Computed values

Q: What does r2SCAN + transition-state theory give for interstitial H in amorphous In-Ga-O with an In/Ga atomic ratio of 1/2 (sample #1, 180 atoms) (remark: a learned potential made the glass; the activation energy is too high, to judge by measurements)?
A: The log10 D (cm²/s) at 100 °C, E_F at the CBM, with trapping in charge state -1 is -19.3, the log10 D (cm²/s) at 200 °C, E_F at the CBM, with trapping in charge state -1 is -15.5, the log10 D (cm²/s) at 300 °C, E_F at the CBM, with trapping in charge state -1 is -13.1 and the log10 D (cm²/s) at 400 °C, E_F at the CBM, with trapping in charge state -1 is -11.3.